DFT results

According to r²SCAN, Ca5Au2Ge (I4/mcm) has an EFG V_zz (Au) of -12.9 ×10²¹ V/m², a gold electric field gradient (EFG) asymmetry parameter of 0.38, a magnitude of the Au quadrupole coupling constant of 170 MHz and a highest Au NQR frequency of 87.3 MHz.
According to r²SCAN, Pt2ZnGa (P4/mmm) has an EFG V_zz (Pt) of 14.8 ×10²¹ V/m² and a platinum electric field gradient (EFG) asymmetry parameter of 0.50.
According to r²SCAN, BaPt3Ag2 (P6/mmm) has an EFG V_zz (Pt) of -20.8 ×10²¹ V/m² and a platinum electric field gradient (EFG) asymmetry parameter of 0.80.
At the r2SCAN+rVV10 level, BaAuP (Cmcm) shows an EFG V_zz (Au) of -57.9 ×10²¹ V/m² and a gold electric field gradient (EFG) asymmetry parameter of 0.18.
At the r²SCAN level, Pt2Ag4Au3 (C2/m) shows an EFG V_zz (Pt) of 4.23 ×10²¹ V/m² and a platinum electric field gradient (EFG) asymmetry parameter of 0.05.
At the r²SCAN level, LaPd3Au2 (P6/mmm) shows an EFG V_zz (Au) of -30.3 ×10²¹ V/m², a gold electric field gradient (EFG) asymmetry parameter of 0.00, a magnitude of the Au quadrupole coupling constant of 401 MHz and a highest Au NQR frequency of 201 MHz.
According to r2SCAN+rVV10, KMgAuTe2 (Cmme) has an EFG V_zz (Au) of -44.6 ×10²¹ V/m², a gold electric field gradient (EFG) asymmetry parameter of 0.43, a magnitude of the Au quadrupole coupling constant of 590 MHz and a highest Au NQR frequency of 304 MHz.
According to r²SCAN, Zr3Rh2Ir (Cmmm) has an EFG V_zz (Ir) of -1.20 ×10²¹ V/m², an iridium electric field gradient (EFG) asymmetry parameter of 0.80, a magnitude of the Ir quadrupole coupling constant of 23.7 MHz and a highest Ir NQR frequency of 13.1 MHz.